According to r²SCAN+rVV10, initially unpassivated molybdenum (110) surface with bromine adsorbed to an areal density of 14.3 atoms/nm² (0.84 nm² surface cell) (remark: a rebuilt layer, which a real surface needn't reach; from a provisional projection) has an average Br–Mo ICOHP of added Br bonded to 1 Mo of -3.78 eV and a mean Br-Mo bond order (ICOBI) for added Br bonded to 1 Mo of 0.81.